Simulation summary

At the RPBE//r2SCAN+rVV10 level, initially unpassivated tantalum (110) surface with chlorine adsorbed to an areal density of 3.3 atoms/nm² (0.92 nm^2 surface supercell) (remark: r2SCAN+rVV10 missed its lab check on level shifts) shows a φ of 4.19 eV and a modification-induced work function change, ΔΦ of -0.44 eV.

At the r2SCAN+rVV10 level, the band of the torsion of OH bonded to Si (mixed with the motion of the slab's own bonds; 2 modes per cell) at the reacting site before the step O-H* + MoO2Cl2 → O-MoO2Cl* + HCl on (0001) face of 4H-SiC with each surface silicon capped by a single OH group (supercell cross-section 1.0 nm²) (remark: not checked against measurements; an idealized termination; less sure, as it couples to atoms that were held) shows an IR band intensity per simulation cell (electric field along the surface normal) of 0.0 km/mol.

According to harmonic transition-state theory on rev-vdW-DF2, the surface step Al(CH3)3F* → Al(CH3)2F* + CH3* on Al-terminated ZrAl3(110) with the D0₂₃ structure (remark: this method missed its lab check on barriers; no saddle was found on the path) has a log10 of the rate constant of the forward reaction in s⁻¹ at 200 °C of 10.3, a log10 of the rate constant of the forward reaction in s⁻¹ at 300 °C of 10.9, a log10 of the rate constant of the forward reaction in s⁻¹ at 400 °C of 11.3 and a 300 °C reverse rate constant per site at unit coverages, log10(k/s⁻¹) of 6.7.

At the PBE0-D3(BJ)//ωB97X-D3(BJ) level, the InClF2···SiCl3F product complex formed by gas-phase ligand exchange between InF3 and SiCl4 (singlet spin state) (remark: not checked against measurements) shows a relative enthalpy at 298 K (vs. separated reactants) of -142.1 kJ/mol.

At the HSE06 ΔSCF on r2SCAN geometries level, amorphous In-Ga-Zn oxide (In:Ga:Zn = 3:1:1) (defect-free) (remark: such values missed their lab check; a learned potential made the glass) shows a relative chemical shift of the mean O 1s binding energy with respect to Ga 2p, vs. crystalline β-Ga2O3, averaged over 8 quenched samples of -0.40 eV, a Δ⟨BE(O 1s) − BE(Ga 2p)⟩ vs. crystalline β-Ga2O3, lowest of 8 quenched samples of -0.46 eV, a Δ⟨BE(O 1s) − BE(Ga 2p)⟩ vs crystalline β-Ga2O3, max over 8 quenched samples of -0.32 eV, a 1σ variation of the shift in mean ΔBE(O 1s − Ga 2p) across 8 quenched models of 0.04 eV, a change in the mean O 1s − In 3d binding-energy difference relative to crystalline In2O3, mean over 8 quenched samples of -0.02 eV and a sample-minus-crystalline In2O3 shift in the mean O 1s − In 3d binding-energy difference, min over 8 quenched samples of -0.11 eV.

At the HSE06 on r2SCAN geometries level, C-site O at a full 60° dislocation in C (Fd-3m) (Burgers vector 1/2⟨110⟩, line along ⟨110⟩, glide plane (111), core structure: glide set, with a 5/7 ring and its core atoms paired along the line, one defect per 10.1 Å of line) (remark: the same calculation in r2SCAN missed its lab check in Si) shows a defect–dislocation interaction energy at defect charge q = 0, with attraction counted as positive of 4.63 eV, a defect–dislocation interaction energy at defect charge q = +1, with attraction counted as positive of 3.97 eV and a defect–dislocation interaction energy at defect charge q = -1, with attraction counted as positive of 5.33 eV.

According to r2SCAN+rVV10, a gain peak (mostly the C-H stretch of CH bonded to two C and Ru; the lower in wavenumber of 2 such) in the infrared difference spectrum (after less before, reacting groups only, field normal to the surface, 20 cm-1 line width) of the step O-H* + Ru(EtCp)(dmpd) → O-Ru(EtCp)* + Hdmpd (dmpd = 2,4-dimethylpentadienyl) on hydroxylated m-HfO2(-111) (2.3 terminal OH and 2.3 μ-OH per nm²) (supercell cross-section 1.3 nm²) (remark: such values missed their lab check in r2SCAN+rVV10; the product may have lower forms) has a harmonic normal-mode frequency of 3192 1/cm.

According to DD-PBE0 on HSE06 geometries, Ga-site Mn complexed with Ga-site Ge (MnGa–GeGa) in wurtzite GaN (P6_3mc) (charge +1, spin 2, about C1 symmetry, nucleus: Ga with 4 N at 1.93 to 1.98 Å, 3.18 Å from the atom with the most spin) has a C_Q(⁶⁹Ga) of 10.4 MHz and an atomic spin population (Voronoi partitioning) of 0.007 electrons.